Calculated properties

r2SCAN+rVV10 run on pristine bixbyite-type Y2O3(111), Hf atom (in Cl3Hf; bonded to 3 Cl, and to 3 O of the surface) of reacted HfCl4 (split into Cl3Hf (on O and Y) and Cl (on Y)), adsorption density 0.52 nm⁻² (remark: other products may be lower) finished: smallest bond length d(Hf–Cl) = 2.37 Å, max. Hf-Cl bond distance = 2.73 Å, shortest adsorbate–surface Hf–O distance = 2.03 Å, Hf-O bond length to surface (max) = 2.15 Å, vertical offset Δz from the highest non-H atom of the pre-adsorption surface = 1.0 Å